Computed values

We ran r2SCAN on Ag12Sn19 in P21/m (no spin) and found that its average volume per atom is 28.0 A^3/atom.